PuScLi2Te4 (space group P2/m) | r2SCAN+rVV10 | magnetic moment per atom: 0.0 Bohr magnetons per atom
IrNi8V2 (space group C2/m) | r2SCAN | magnetic moment per atom: 0.0 Bohr magnetons per atom
Au5Pd12Mn (space group C2/m) | r2SCAN | magnetic moment per atom: 0.4 Bohr magnetons per atom
PuCu2Ag3O6 (space group C2/m) | r2SCAN+U | magnetic moment per atom: 0.0 Bohr magnetons per atom
Pd4Mn3Ge (space group I4/mmm) | r2SCAN | magnetic moment per atom: 0.6 Bohr magnetons per atom
RhMn2Se4 (space group Cm) | r2SCAN | magnetic moment per atom: 0.0 Bohr magnetons per atom
Tc2LaBa3O9 (space group P6_3/mmc) | r2SCAN | magnetic moment per atom: 0.0 Bohr magnetons per atom
U4PbO12 (space group C2/m) | r2SCAN+U | magnetic moment per atom: 0.0 Bohr magnetons per atom